- InGaZnO<sub>4</sub> in a low-density amorphous state at 5.24 g/cm³, Zn atom (bonded to 4 O; to 5 O without the defect; 2.61 Å from the defect) at an O vacancy holding one H (charge -1; as H on metal; the missing O was bonded to 2 In and 2 Zn; nearest metals In at 1.5 Å, In at 2.1 Å, Zn at 2.5 Å, Zn at 2.6 Å and Ga at 3.9 Å): r2SCAN meta-GGA (remark: not checked against measurements; a learned potential made the glass; metals trap two of the electrons, and in HSE06 such forms are almost never as stable as charge +1; without the cell's charged background, about 0.2 eV higher per unit of positive charge; with the core hole its sign may differ) initial-state contribution to the Zn 1s binding energy shift from the average over Zn atoms in the defect-free film 0.48 eV, Zn 1s binding energy shift without final-state effects, relative to the same atom in the absence of the defect 0.06 eV